Within DFT (PBE), Pb4P in I4/mmm, no. 139 is found to have a bulk modulus of 35 GPa.